orthorhombic lithium zinc antimonide (#59), Ge-on-Sb substitution, 25% Ge-doped, under +0.5% (100) epitaxial strain by optB88-vdW -> near-Fermi-level density of states (DOS, window half-width ≈ 0.4 eV) 0.215 states/eV per atom
hexagonal NiCu<sub>9</sub> (#187) by WC -> near-Fermi-level density of states (DOS, window half-width ≈ 0.4 eV) 0.458 states/eV per atom, largest local spin magnetic moment μ<sub>spin</sub> 0.012 μ_B
BiSbSeTe<sub>2</sub>, Cl-on-Se substitution in a sheet, 1 of 4 replaced by PBE -> electron work function 4.08 eV
3R-WS2 (R3m) by HSE06@PBE -> calculated lowest direct band-gap energy E<sub>dir</sub> 2.459 eV; vs experimental value: smallest direct gap 2.06 eV (3R, 77 K, A exciton transition energy, exciton binding not added)
rhombohedral Y<sub>2</sub>Sc<sub>2</sub>InN<sub>5</sub> (#160), Hg-on-In substitution, 1 of 4 replaced by r2SCAN -> cell parameter a 3.349 angstrom, unit-cell edge length c 40.34 angstrom, average nearest-neighbor distance at the 6-coordinate dopant site 2.447 angstrom, change in cell volume per atom 0.693 %
silicon by PBEsol -> polycrystalline P-wave velocity 8.697 km s⁻¹, transverse wave speed c<sub>T</sub> in a polycrystalline solid 5.140 km s⁻¹, θ<sub>D</sub>^el 623.2 K; vs experimental value: longitudinal speed of sound 8490 m/s (typical value), transverse speed of sound 5.84 km/s (approximate), Debye temperature 625 K (diamond type)
polar orthorhombic hafnia (#29), neutral Hf vacancy, simulation box of 24 atoms by PBEsol (remark: doubtful: the moment doesn't fit the electron count, so bands are partly filled on this k-mesh) -> total spin magnetic moment of the cell 1.693 μ_B, largest local spin magnetic moment μ<sub>spin</sub> 0.476 μ_B
molybdenum, slab model of the (110) surface, film thickness ~9 Å by rSCAN -> near-Fermi-level density of states (DOS, window half-width ≈ 0.2 eV) 0.865 states/eV per atom